We ran r2SCAN on CaGaAl (space group C2/m) and found that its interband ε2 averaged over 800–2500 nm is 26.
When orthorhombic Al2CoLa (space group Cmcm) is calculated with r2SCAN, the interband ε2 averaged over 800–2500 nm is 35.
When Ni3W2Si Laves phase is calculated with r2SCAN, the interband ε2 averaged over 800–2500 nm is 49.
We ran r2SCAN on orthorhombic AlIrCa (space group Pbcm) and found that its interband ε2 averaged over 800–2500 nm is 27.
When tetragonal Al2CoMn (space group I4/mmm) is calculated with r2SCAN, the interband ε2 averaged over 800–2500 nm is 24.
When orthorhombic InAgAu2 (space group Pmmn) is calculated with r2SCAN, the interband ε2 averaged over 800–2500 nm is 24.
We ran r2SCAN on monoclinic ZrYCa2As4 (space group P2/m) and found that its interband ε2 averaged over 800–2500 nm is 14.
When PdPt9Zn2 (space group P4/mmm) is calculated with r2SCAN, the interband ε2 averaged over 800–2500 nm is 74.
When Ti3Al (space group P63/mmc) is calculated with r2SCAN, the interband ε2 averaged over 800–2500 nm is 46.
We ran r2SCAN on tetragonal Co2Y3B2N3 (space group I4/mmm) and found that its interband ε2 averaged over 800–2500 nm is 15.
When rhombohedral AuCaSb (space group R3m) is calculated with r2SCAN+rVV10, the interband ε2 averaged over 800–2500 nm is 9.9.
We ran r2SCAN on MgAgAu2 (space group I4/mmm) and found that its interband ε2 averaged over 800–2500 nm is 16.
When tetragonal Ga9HfSc2 (space group P4/mmm) is calculated with r2SCAN, the interband ε2 averaged over 800–2500 nm is 33.
We ran r2SCAN on hexagonal Al5SrBa4Ge (space group P-6m2) and found that its interband ε2 averaged over 800–2500 nm is 23.
We ran r2SCAN on tetragonal AlZn3Ca2Ge4 (space group P-4m2) and found that its interband ε2 averaged over 800–2500 nm is 13.
When orthorhombic PdTaTe5 (space group Cmcm) is calculated with r2SCAN+rVV10, the interband ε2 averaged over 800–2500 nm is 23.